{"formula": "zirconium titanium cobalt phosphide ZrTiCo2P2", "sg": "P-4m2", "xc": "LDA", "lowest optical phonon at the zone centre (negative if imaginary) [cm⁻¹]": 174.0}